orthorhombic tridymite (SiO2) (No. 20), (1 1 0) face, 4.4 Å slab
functional: PBEsol
ionization potential (IP): 8.38 eV
observed: SiO2 (amorphous): ionisation energy 9.4 eV

Ti2Ni2Cu2Al9 (No. 156)
functional: LDA
density of states N(E) averaged over approximately EF ± 0.4 eV: 0.468 states/eV per atom